First-principles data

When lithium replacing palladium (site 3 of 5) in BiAu$_3$Pd$_{12}$ [P4/mmm] (1 of 24 replaced) is calculated with DFT-PBEsol, the substitution energy E$_{sub}$ is -1.05 eV. We ran optB88-vdW on S substituting for Se (site 3 of 6) in Hf2Se3 [Cc] (1 in 24) (remark: doubtful: it includes the strain energy of another functional's geometry) and found that its substitution energy E$_{sub}$ is -0.85 eV. When Pb substituting for Bi in Sc2Zr2BiAs [I4mm] (1 in 5) is calculated with DFT-HSE06, the substitution energy E$_{sub}$ is 0.50 eV. When strontium replacing potassium in K$_2$B$_2$ZrO$_6$ [R-3m] (1 of 8 replaced) is calculated with SevenNet-l3i5 (machine-learned potential), the substitution energy E$_{sub}$ is -1.60 eV. When bismuth at a substitutional site (site 1 of 2) in Ge-III (1 of 48 replaced) is calculated with DFT-PBEsol, the substitution energy E$_{sub}$ is 0.87 eV. When copper replacing ruthenium in modified-fluorite RuO$_2$ (1 of 8 replaced) is calculated with PET-MAD-S 1.6 (machine-learned potential), the substitution energy E$_{sub}$ is 1.99 eV. We ran SevenNet-0 (machine-learned potential) on S substituting for O (next to 3 Ge) in GeSiO4 [Pmmm] (1 in 32) and found that its substitution energy E$_{sub}$ is 6.24 eV. When lead replacing germanium (6-fold site) in Al$_6$Ge$_5$ [R-3c] (1 of 20 replaced) is calculated with DFT-r2SCAN, the substitution energy E$_{sub}$ is 0.94 eV.